Simulation summary

formula, symmetry, functional, work function [eV]
(10-13)-oriented Cu4 La1 Sc1 surface, P6/mmm, r2SCAN+rVV10, 3.43
(103)-oriented Si4 W3 surface, I4/mmm, DFT-r2SCAN, 4.98